ZrRh$_{2}$Pd (P4/mmm, No. 123) was studied in HSE06, where its lowest ω$_{opt}$(Γ) (< 0 if imaginary) equals 149.7 cm⁻¹.
Within WC, Zr$_{2}$S (P6$_{3}$/mmc, No. 194) (-0.75% uniaxial deformation along [0001]) is found to have a DOS within ~0.2 eV of E$_{F}$ of 0.420 states/eV per atom.